Task: estimate the MACE-MPA-0 (machine-learned potential) result for WMoTe4 (Pmn21) (remark: doubtful: it includes the strain energy of another functional's geometry).
Answer: ΔHf -0.18 eV/atom

Q: What does PET-OMat-S+D3(BJ) (machine-learned potential) give for neutral antisite Mo on the W sublattice (site 1 of 2) in ordered W0.75Mo0.25S2 (P-6m2) (supercell size: 48 atoms, reference: pure elements)?
A: The E_f is -0.18 eV.